Within MACE-MPA-0 (machine-learned potential), Y₄SiO₈ in C2/m is found to have a formation energy of -3.3 eV/atom.
Within DFT (PBEsol), AuCu₂Al in F4̄3m is found to have a formation energy of -0.2 eV/atom.